Computed values

| crystal | system | functional | remark | ¹⁷O QCC (C_Q) [MHz] | η_Q |
|---|---|---|---|---|---|
| low-density a-InGaZnO₄ model with ρ = 5.24 g·cm⁻³ | O atom (bonded to 2 Ga and 1 Zn; 3.39 Å from the defect) at interstitial H (charge +1; as a hydroxyl; nearest metals Ga at 2.4 Å, Ga at 2.5 Å, Zn at 2.9 Å, Zn at 3.1 Å and Ga at 3.2 Å) | DFT-r2SCAN | such values missed their lab check; a learned potential made the glass | 4.36 | 0.45 |